Computed values

At the HSE06 ΔSCF on r2SCAN+rVV10 geometries level, a Br atom (bonded to O of the surface) of reacted Br2 (split into Br (on Hf) and Br (on O)) on bare (-111) surface of monoclinic HfO<sub>2</sub> (surface coverage 0.76 nm⁻²) (remark: its lab check passed, but had no case like this; other products may be lower; less sure, as electrons probably drifted into a level that the hole pulls down) shows an E<sub>B</sub>(Br 3d5/2) (adsorbate-free surface E<sub>vac</sub> = 0, calibrated to one experimental line) of 76.16 eV.